crystal; system; method; remark; ΔE_diss(0 K) [eV]
gas-phase dissociation SMe → CH3 + S; parent molecule: methanethiyl radical; ωB97M-V//ωB97X-D3(BJ); not checked against measurements; 3.18
reaction SiFClBrI(g) → SiFBrI(g) + Cl(g); -; CCSD(T)//ωB97X-D3(BJ); not checked against measurements; 4.61
the gas-phase dissociation Ga(NEt2)3 → Ga(NEt2)2 + NEt2; -; ωB97M-V//ωB97X-D3(BJ); not checked against measurements; 3.18
removal of CF₃ from gaseous CF₃CF₂CH₃ to leave CH₃CF₂; parent molecule: 1,1,1,2,2-pentafluoropropane; CCSD(T)//ωB97X-D3(BJ); not checked against measurements; 4.16
gas-phase dissociation RuCp2 → RuCp + Cp; -; r2SCAN-D4//ωB97X-D3(BJ); not checked against measurements; 5.86
removal of CO from gaseous FeF(CO)₄ to leave FeF(CO)₃; -; r2SCAN-D4//ωB97X-D3(BJ); "not checked against measurements; a ground state's spin is unsure"; 1.24
removal of NH₂ from gaseous Ge(NH₂)₃ to leave Ge(NH₂)₂; -; B2GP-PLYP-D3(BJ)//ωB97X-D3(BJ); not checked against measurements; 1.44
reaction Mo(O)H₂(g) → MoH₂(g) + O(g); -; PBE0-D3(BJ)//ωB97X-D3(BJ); not checked against measurements; 6.16